Compound & Symmetry & System & Method & Remark & Result \\
\hline
PtTa₂S₂Se₄ & - & two-dimensional structure & GGA-PBEsol & - & computed VBM–CBM gap 0.00 eV \\
tetragonal B₂PN & P4/mmm, #123 & - & GGA-PBE & - & density of states N(E) averaged over approximately E_F ± 0.4 eV 0.330 states/eV per atom; frequency of the highest optical mode at Γ in the computed cell 653.3 cm^-1 \\
tetragonal MgPbO₂ & P4mm, #99 & two-dimensional structure, 1-layer & rev-vdW-DF2 & - & computed VBM–CBM gap 2.44 eV \\
triclinic Ga₃Al₉O₁₇N & P1, #1 & - & GGA-PBEsol & - & cell length a 6.416 Å; b 7.398 Å; lattice parameter c 7.463 Å \\
trigonal Mn₉Cu₃CN₂ & P-3m1, #164 & - & AM05 & - & density of states N(E) averaged over approximately E_F ± 0.4 eV 1.059 states/eV per atom; spin polarization near the Fermi level -7.26 %; maximum atom-resolved spin moment 2.000 μB \\
tetragonal NbMoCr₂N₂ & P4mm, #99 & - & PET-OMat-S (machine-learned potential) & - & arithmetic mean of the Voigt and Reuss shear moduli 138.1 GPa; E_VRH 357.8 GPa; stiffness matrix element C11 468.7 GPa; stiffness matrix element C12 308.8 GPa; stiffness matrix element C13 143.7 GPa; stiffness matrix element C33 505.9 GPa \\
trigonal Ca₆As₃BrCl₂ & P31m, #157 & - & GGA-PBEsol & - & K_0 36 GPa \\
trigonal GaVGe₂(11-20) slab & P3m1, #156 & 6.2 Å thick layer & GGA-PBEsol & doubtful: the cell's symmetry or starting geometry may have kept it from a lower structure & density of states N(E) averaged over approximately E_F ± 0.2 eV 0.689 states/eV per atom \\
ScYSi2O7 & C2 & - & GGA-PBE & - & electron band mass 2.06 m_e \\
orthorhombic CuSn₄(110) slab & Ccce, #68 & 8.3 Å thick layer & GGA-PBEsol & - & work function φ 4.12 eV \\
Mn3Ir & P63/mmc & (10-10) surface, 4.5 Å film & GGA-PBEsol & doubtful & density of states N(E) averaged over approximately E_F ± 0.2 eV 1.509 states/eV per atom \\
tetragonal Ni₂FePt & P4/mmm, #123 & - & RPBE & - & total magnetic moment per atom 1.20 μB per atom \\